DFT-r2SCAN run on Ca4TeSe3 [R3m] finished: heat of formation = -1.91 eV/atom
DFT-HSE06 run on KAsTeO6 [P312] finished: heat of formation = -1.30 eV/atom
r2SCAN+U run on Tl2Mn3F8 [R-3m] finished: heat of formation = -2.60 eV/atom
DFT-r2SCAN run on LiThIr4 [F-43m] finished: heat of formation = -0.59 eV/atom
r2SCAN+rVV10 run on Cd3SbI2Cl [Pm] finished: heat of formation = -0.59 eV/atom
DFT-r2SCAN run on A15 Ti3Ir finished: heat of formation = -0.61 eV/atom
rev-vdW-DF2 run on SbS [P-3m1] finished: heat of formation = -0.21 eV/atom
DFT-r2SCAN run on CaCN2 [R-3m] finished: heat of formation = -1.02 eV/atom; vs experimental value: formation enthalpy -83.8 kcal/mol, or -0.908 eV/atom (298 K)